Simulation summary

Task: estimate the optB88-vdW result for V<sub>Pb</sub><sup>0</sup> (site 2 of 2) in Pb<sub>2</sub>FeLiO<sub>6</sub> [R3] (40-atom simulation cell).
Answer: mean density of states in a window of roughly ±0.4 eV centred on E<sub>F</sub> 0.227 states/eV per atom, spin polarisation in the vicinity of the Fermi level -86.30 %, net magnetic moment of the simulation cell (spin only) 8.03 Bohr magnetons and highest spin moment of any atom 1.734 Bohr magnetons